r2SCAN predicts that the bismuth scandium hafnium nitride Bi$_2$Sc$_2$Hf$_2$N$_3$ (P-3m1, #164) has a shear elastic modulus of 25 GPa and a Young modulus of 67 GPa. HSE06 predicts that the barium platinum oxide Ba$_3$PtO$_4$ (Cmm2, #35) has a calculated minimum vertical gap between the valence and conduction bands of 1.66 eV and a calculated E$_g$ (with SOC) of 1.52 eV. r2SCAN predicts that B$_5$C$_6$N$_5$ (Cc, #9) has a calculated density of 2.18 g/cc, a decomposition energy (negative if stable) of 36 meV atom⁻¹ and an energy of cohesion of 7.10 eV atom⁻¹. r2SCAN predicts that the copper tantalum niobium sulfide Cu$_{15}$TaNb$_4$S$_{20}$ (P-4, #81) has an E$_f$ of -0.72 eV atom⁻¹. r2SCAN gives the (100) surface of Pd2AlO6 (Pbcn) a WF of 6.78 eV. r2SCAN+rVV10 predicts that CoTaTe2 (Pmna) has a largest site-resolved magnetic moment of 1.05 Bohr magnetons, a saturation magnetization of 0.00 T, a magnitude of the spin polarisation P at the Fermi energy of 0.00 % and an energy of the lowest non-ferromagnetic order relative to the ferromagnetic state of -5 meV per magnetic atom. r2SCAN+rVV10 predicts that the sodium niobium selenide Na$_3$NbSe$_4$ (P-42$_1$c, #114) has a CB to CB+1 separation ΔE at the CBM k-point of 0.06 eV, a smallest separation ΔE$_{min}$ to the next band for near-edge hole states of 0.00 eV, a smallest principal effective mass of holes of 0.93 m₀, an effective hole mass m$_h$* along the direction of largest mass of 0.96 m₀, an absolute VBM offset between spin channels of 0.00 eV and a splitting between the top two valence bands at the VBM of 0.00 eV. HSE06 predicts that ordered HfSe$_{0.5}$S$_{1.5}$ (P-3m1, #164) has a calculated minimum vertical gap between the valence and conduction bands of 1.66 eV and a calculated E$_g$ (with SOC) of 1.43 eV. r2SCAN predicts that PdAu$_6$Tl intermetallic (I4/mmm, #139) has an E$_f$ of -0.04 eV atom⁻¹. r2SCAN gives W$_5$Nb$_4$Ta$_{12}$NaTe$_2$ (P4/mmm, #123) a mean atomic volume of 18.3 Å^3/atom. r2SCAN+rVV10 gives the calcium magnesium ruthenium oxide Ca$_3$Mg$_2$RuO$_3$ (P4/nmm, #129) a calculated density of 4.02 g/cc, a decomposition energy (negative if stable) of 81 meV atom⁻¹, an energy of cohesion of 4.97 eV atom⁻¹ and a DOS at E$_F$ of 0.20 per eV per atom. r2SCAN gives the calcium nickel silicide CaNiSi (P4/nmm, #129) a mean atomic volume of 18.3 Å^3/atom. r2SCAN+rVV10 predicts that a (103) slab of HgBaKSeSF (Pmmn, #59) has a γ$_{surf}$ of 0.29 J m⁻². r2SCAN predicts that TiNb3Re2B4 (Cmcm) has a shear elastic modulus of 209 GPa and a Young modulus of 506 GPa. HSE06 gives Sc$_2$LiI$_2$Br (I4/mmm, #139) a calculated electronic band gap of 1.34 eV. r2SCAN, against HSE06's band edges predicts that the point defect $\mathrm{Au_{i}}$ in HfGeO$_4$ (I4$_1$/a, #88) has a depth of the donor charge transition level from the CBM of 2.30 eV, an acceptor level position above E$_v$ of 4.18 eV and a deepest defect level measured from the nearest band edge of 2.30 eV.